Simulation summary

amorphous Al₀.₆₉Y₀.₃₁O₁.₅; r2SCAN+rVV10 (remark: a learned potential made the glass); high-frequency relative permittivity (ε_∞) 3.14; static permittivity ε_s 12.5
amorphous Sn₀.₃₁In₀.₃Ga₀.₂₂W₀.₁₇O₁.₉₁; r2SCAN+rVV10 (remark: a learned potential made the glass; this method failed its lab check; its conductivities tend to be low); vibrational thermal conductivity at 600 K in the Allen–Feldman model 0.786 W/(m·K)
amorphous Si₀.₆₂Al₀.₃₈OxNy (N/(N+O) = 0.43); r2SCAN+rVV10 (remark: a learned potential made the glass; this method failed its lab check; its conductivities tend to be low); Allen–Feldman (AF) thermal conductivity at T = 300 K 1.27 W/(m·K); thermal diffusivity (300 K) 0.594 mm²/s
amorphous Hf94Y6 oxide; r2SCAN+rVV10 (remark: a learned potential made the glass); density d 9.23 g/cm^3
amorphous Si₀.₅₉Al₀.₄₁OxNy (N/(N+O) = 0.4); HSE06 (remark: a learned potential made the glass); calculated electronic band gap taking tail states into account 4.324 eV
amorphous As33Ga13S41.6Se12.4; a learned potential; volumetric mass density 3.607 g/cm^3; number density (ρ_N) 38.153 atoms/nm³; MCN 2.658
amorphous MgAl2O4, Ge on Al's site, mean over sites; HSE06 (remark: this method missed its lab check; a learned potential made the glass; often inside a band); ε_vert(0→-1) − E_VBM 5.07 eV; energy separation from the vertical 0 → -1 level up to the conduction band edge 0.11 eV
amorphous Hf35Ti34Sc31 oxide; r2SCAN with HSE06's shift (remark: a learned potential made the glass); calculated E_Tauc 4.307 eV; refractive index n at λ = 633 nm 2.195
amorphous Al50Ba24Hf18La8 oxynitride with 22% N; r2SCAN+rVV10 (remark: a learned potential made the glass); minimum thermal conductivity at 300 K (Cahill-Pohl model) 0.82 W/(m·K); κ_min (Cahill-Pohl, high-T limit) 0.90 W/(m·K); P-wave velocity V_P 4.76 km/s; transverse sound velocity 2.53 km/s
amorphous Nb62Bi38 oxide; r2SCAN+rVV10 (remark: a learned potential made the glass); harmonic phonon specific heat at 100 K 0.165 J/(g K); harmonic phonon specific heat at 150 K 0.234 J/(g K); harmonic phonon specific heat at 200 K 0.286 J/(g K); harmonic phonon specific heat at 250 K 0.324 J/(g K); harmonic phonon specific heat at 300 K 0.352 J/(g K); harmonic phonon specific heat at 400 K 0.388 J/(g K)
amorphous Hf₀.₅₁Al₀.₃La₀.₁₉O₁.₇₅₅; r2SCAN+rVV10 (remark: a learned potential made the glass); volumetric mass density 7.272 g/cm^3; Young's modulus E 133.029 GPa; ⟨CN_cation⟩ 5.945; average bond length 2.132 Å; formation energy -3.615 eV atom⁻¹
amorphous Ta₀.₂₈₅₇O₀.₇₁₄₃, Ta-site Cd (Cd_Ta); HSE06 (remark: this method failed its lab check; a learned potential made the glass); σ of ε(-1/-2) − E_VBM over sites 0.41 eV; σ of ε(-2/-3) − E_VBM over sites 0.18 eV; σ of ε(-1/-3) − E_VBM over sites 0.20 eV